When the gas-phase dissociation InMeI⁻ → InI⁻ + CH3 is calculated with ωB97M-V//ωB97X-D3(BJ) (remark: not checked against measurements), the dissociation energy at 0 K is 2.27 eV.